Calculated properties

RuPt (P4/nmm), (110) surface, 5.7 Å film / DFT (r2SCAN) / computed band gap: 0.0 eV
LaY4Se5 (R-3m), (11-20) surface, 8.1 Å film / TM / computed band gap: 0.0 eV
cubic ZnAu$_{2}$Sc(110) (#225), 6.9 Å film / HISS / computed band gap: 0.0 eV
KBr3 (P-1) / DFT (r2SCAN) / computed band gap: 1.9 eV
tetragonal BiIn$_{2}$Sb (#115) / hybrid DFT (HSE06) / computed band gap: 0.0 eV
Cs2CoS2F (P-3m1) / DFT (r2SCAN) / computed band gap: 1.3 eV
rhombohedral Sn$_{4}$Cu$_{2}$Pd(10$\bar{1}$1) (#166), 7.3 Å film / DFT (LDA) / computed band gap: 0.0 eV
orthorhombic B$_{4}$P$_{3}$N (#44) / M06-SX / computed band gap: 1.0 eV
tetragonal SnSr$_{2}$Sb$_{2}$(100) (#127), 12.3 Å film / hybrid DFT (HSE06) / computed band gap: 0.0 eV
rhombohedral Sc$_{2}$CF$_{2}$ (#166) / HSE12 / computed band gap: 2.2 eV
orthorhombic ordered Ba$_{0.5}$Ca$_{1.5}$Ge(010) (#26), 9.0 Å film / HISS+SOC / computed band gap: 0.5 eV
Ti3Al (I4/mmm) / DFT (r2SCAN) / computed band gap: 0.0 eV; vs expt.: Ti3Al (P63/mmc): band gap = 0 eV (metallic, no gap)
tetragonal AlCs$_{2}$HF$_{4}$ (#123) / DFT-PBEsol / computed band gap: 4.6 eV
orthorhombic AlSiP$_{3}$ (#62) / revTPSS / computed band gap: 0.4 eV
SiGe (Cm) / DFT-PBEsol / computed band gap: 0.4 eV; vs expt.: Si0.5Ge0.5 (alloy, amorphous): optical gap = 1.45 eV (film, hydrogenated a-Si,Ge:H, about 50 at.% Ge, glow discharge, Tauc plot)
monoclinic BiSb$_{3}$TeS$_{5}$ (#6) / CAM-B3LYP / computed band gap: 3.2 eV
tetragonal Ca$_{2}$RbKAs$_{2}$ (#99) / hybrid DFT (HSE06) / computed band gap: 2.0 eV
HgSnS (P3m1), (11-20) surface, 3.9 Å film / HSE12 / computed band gap: 2.1 eV
tetragonal SnAg$_{2}$LaGe (#107) / DFT-PBEsol / computed band gap: 0.0 eV
BaScAuTe3 (Cmcm), (110) surface, 12.5 Å film / DFT (r2SCAN) (remark: doubtful: the cells may differ in a second way, such as a distortion that only some of them made, so their differences needn't come from the stated change) / computed band gap: 1.1 eV
orthorhombic Cr$_{2}$V (#63) / DFT-PBEsol / computed band gap: 0.0 eV
tetragonal Ta$_{3}$B$_{2}$ (#127) / hybrid DFT (HSE06) / computed band gap: 0.0 eV
Zr6Fe7 (R-3m) / DFT (r2SCAN) / computed band gap: 0.0 eV
TiTa2Se4 (C2/m) / hybrid DFT (HSE06) / computed band gap: 0.0 eV
rhombohedral NbTa$_{2}$VC$_{4}$ (#166) / r²SCAN+SOC / computed band gap: 0.0 eV
monoclinic FeMn$_{2}$(001) (#12), 11.2 Å film / hybrid DFT (HSE06) / computed band gap: 0.0 eV
tetragonal GaPtSi (#129) / DFT (LDA) / computed band gap: 0.0 eV
RhPt4Al5 (P4/m) / r²SCAN+SOC / computed band gap: 0.0 eV
AgCu2PSe4 (I-42m), (100) surface, 8.6 Å film / N12-SX / computed band gap: 1.6 eV
NiK$_{2}$O$_{2}$, slab model of the (110) surface, about 11 Å thick / DFT (r2SCAN) / computed band gap: 1.7 eV
monoclinic ordered Bi$_{2}$Se$_{0.5}$Te$_{2.5}$(010) (#12), 4.3 Å film / HSE12 / computed band gap: 0.8 eV
tetragonal CuYBC(100) (#129), 7.1 Å film / HISS / computed band gap: 0.0 eV